Calculated properties

| Compound | Space group | System | measured | Method | Remark | Result |
|---|---|---|---|---|---|---|
| Sn$_2$LaKO$_6$ | P4/mmm, no. 123 | - | - | SevenNet-0 (machine-learned potential) | - | V/N 13.8 Å³/atom |
| SnMnCa(100) | P4/nmm, no. 129 | thickness t = 6.7 Å | - | DFT-PBEsol | not the ground state | work function φ 3.42 eV |
| Ga$_5$In$_3$N$_8$ | P3m1, no. 156 | - | - | HSE06@PBE | - | calculated widest DOS gap near the Fermi level E$_F$ 1.255 eV; calculated HOMO-LUMO energy gap ΔE$_{HL}$ 1.255 eV |
| HfSc3N4 | Pm-3m | - | - | DFT-r2SCAN | - | formation energy from the elements -2.19 eV per atom |
| Y$_3$LaO$_6$(11-20) | P3m1, no. 156 | thickness t = 3.7 Å | - | DFT-PBEsol | - | electron affinity χ 1.62 eV |
| pyrite-type SiP$_2$ | - | B on the P site, on 1 of 16 sublattice sites | - | DFT (LDA) | - | DOS within ~0.4 eV of E$_F$ 0.214 states/eV per atom |
| GeTe | - | (11-20) film, around 13 Å in thickness | - | DFT-PBE | - | electron affinity χ 4.09 eV |
| gamma-TiCu | P4/nmm | (001) surface, 11.7 Å film | - | DFT-PBE | - | density of states at the Fermi level 1.271 states/eV per atom |
| NiCoBr$_4$ | C2/m, no. 12 | - | - | rev-vdW-DF2 | - | net spin moment 0.81 μB/atom |
| GaInS$_2$ | P-3m1, no. 164 | - | - | r²SCAN+D3(BJ) | - | calculated bandgap energy 1.53 eV |
| γ-GaSe | - | sheet, 1 monolayer | GaSe (phase not stated): ionisation energy 5.4 eV | HSE06+D4 | - | E$_{vac}$ − E$_{VBM}$ 6.42 eV |
| Sn$_2$SSe | Pmc2$_1$, no. 26 | sheet, 3 layers thick | - | DFT (LDA) | doubtful | electron affinity χ 3.76 eV |